* monoclinic Y6SbP2Te3 (C2/m): r2SCAN+rVV10 states at Fermi level with spin-orbit coupling 0.29 per eV per atom
* monoclinic NiRu2 (C2/c), recoil-free γ-ray resonance absorption by ruthenium-99: r²SCAN isomer shift against Ru metal (Ru) 0.04 mm/s, quadrupole coupling (Ru) -0.24 mm/s, field gradient Vzz (Ru) -3.05 ×10²¹ V/m², field gradient's asymmetry (Ru) 0.43